First-principles data

In2GaAlAs4 (P3m1)
functional: PET-MAD-S 1.6 (machine-learned potential)
ΔH_f: -0.42 eV per atom

GeSiC2 (P-4m2), biaxial ε_∥ = -2.25%, (001) plane
functional: PBE+D3
m_e*: 0.29 m_0

Zr3CN2 (P-3m1), +1% biaxial strain in the (0001) plane
functional: SevenNet-0 (machine-learned potential)
mean atomic volume: 12.7 A^3/atom

ZnGeO2 (P4mm)
functional: PBE0@PBE
calculated VBM–CBM gap: 3.06 eV

Al4As3Sb (R3m), biaxial ε_∥ = -1%, (0001) plane
functional: PBE+D3(BJ)
calculated lowest direct band-gap energy E_dir: 0.819 eV

Bi2RuFeO6 (C2/m), at 3 gigapascals
functional: r²SCAN
net magnetic moment μ: 0.60 Bohr magnetons per atom

Bi2O2Se (I4/mmm), uniaxially strained by +1.5% along [001]
functional: MACE-MPA-0+D3(BJ) (machine-learned potential)
energy relative to the unstrained structure: 1.451 meV per atom
σ_uniaxial (tensile > 0): 1.656 GPa

B2 TaMo
functional: PET-OMat-S (machine-learned potential)
remark: without LO-TO splitting
highest phonon wavenumber at q = 0 (without LO–TO splitting): 221 cm^-1

Ga4TeSe2S (P3m1), biaxial ε_∥ = -2.4%, (0001) plane
functional: LDA
mean atomic volume: 23.3 A^3/atom

SnHgSeTe (Pmm2)
functional: PBE+D3(BJ)
mean atomic volume: 27.6 A^3/atom

SnPd4Te5Se5 (P3m1)
functional: rev-vdW-DF2
ΔH_f: -0.25 eV per atom

TmFe2In (Fm-3m)
functional: PET-OMat-S (machine-learned potential)
longitudinal acoustic velocity (polycrystalline average): 3.089 km s⁻¹
shear sound speed (polycrystalline): 1.703 km s⁻¹
Debye temperature derived from elastic moduli: 218.8 K

CsGaS2-mC16, biaxial ε_∥ = +2.4%, (001) plane
functional: PBE
longest Ga bond length in the first coordination shell: 2.328 angstrom
relative change in the (001) interplanar spacing: -1.243 %

TiAl2 (Cmmm), -1.5% biaxial strain in the (001) plane
functional: PBEsol
DOS within ~0.2 eV of E_F: 0.416 states/eV per atom
energy relative to the unstrained structure: 5.435 meV per atom
avg. in-plane stress (+ = tension): -3.646 GPa

AgGa2As2 (Cmmm)
functional: r²SCAN
ΔH_f: 0.17 eV per atom

Eu2OSe (R-3m)
functional: SevenNet-0 (machine-learned potential)
frequency of the lowest Γ-point optical mode (negative values denote imaginary frequencies): 62.56 cm^-1